Simulation summary

Within AM05, O4SnZr (Pmm2, No. 25) (remark: doubtful: it includes the strain energy of another functional's geometry) is found to have a configurational energy (I41md ordering taken as zero) of -14.76 meV per atom. Within HSEsol, AlIrO4 (Pmmm, No. 47) (Pmmm-ordered, unlike-pair fraction 0%) (remark: doubtful: it includes the strain energy of another functional's geometry) is found to have a configurational energy (I41md ordering taken as zero) of 124.3 meV per atom. GeSnC (Imma) was studied in r2SCAN, where its configurational energy (I41md ordering taken as zero) equals -195.8 meV per atom.